Simulation summary

According to DFT-PBEsol, the (100) surface of Mn3Al2B2 in Cmmm (5.7 Å film) has an average nearest-neighbor distance ⟨dNN⟩ of 2.131 angstrom, a slab thickness between the outermost nuclei of 4.801 angstrom and a minimum nearest-neighbour distance of 1.749 angstrom.

According to MACE-MPA-0 (machine-learned potential), Hf5Mn4Ru in P4/mmm, tetragonal has a wavenumber of the lowest-lying optical phonon at the Brillouin zone centre (negative if imaginary) of 47.38 1/cm.

According to DFT (LDA), Ba2NF in R-3m, rhombohedral (remark: doubtful: it includes the strain energy of another functional's geometry) has a formation energy per atom of -2.23 eV per atom.

At the rev-vdW-DF2 level, the (100) facet of Pb2CdS3 in Imm2, orthorhombic (8.4 Å film) shows an E_vac − E_VBM of 4.99 eV.

According to DFT-HSE06, the (110) surface of VSnO4 in I41md (6.9 Å film) (remark: doubtful) has a CBM depth below vacuum of 5.74 eV.

At the DFT-PBEsol level, the (10-10) facet of MoNi3 in P63/mmc, hexagonal (8.7 Å film) shows a workfunction of 4.70 eV.

According to PET-MAD-S 1.6 (machine-learned potential), Zr3Pd2Al in P4/mmm, tetragonal (remark: doubtful: it relaxed to a cell whose proportions differ from the given one's by over 8%) has an elastic modulus C44 of 54.58 GPa, a ν (Hill average) of 0.388, a longitudinal wave velocity of the polycrystalline aggregate of 4.462 km/s, a polycrystalline transverse sound velocity of 1.912 km/s and a θD from the mean sound velocity of 242.7 K.

According to DFT-PBEsol, the (001) surface of InI2 in Pnna (5.5 Å film) has an E_vac − E_VBM of 5.92 eV.

According to DFT-HSE06, the (110) surface of Co5GaAl4 in P4/mmm (6.0 Å film) has a workfunction of 4.70 eV.

According to DFT-HSE06, Fe on the Tc site in LiCa2TcH6 in Fm-3m, cubic (1 in 4) (remark: doubtful) has a theoretical largest energy gap near the Fermi level of 1.641 eV.

At the BLYP level, the (001) surface of Pd8AuIn2 in Immm (12.0 Å film) (remark: doubtful) shows a workfunction of 4.33 eV.

According to N12, P on the S site in CsLiFeS2 in Cmme, orthorhombic (1 in 12) (remark: doubtful: the moment doesn't fit the electron count, so bands are partly filled on this k-mesh) has a total spin moment ms of the cell of 22.69 Bohr magnetons and a maximum local spin moment of 3.175 Bohr magnetons.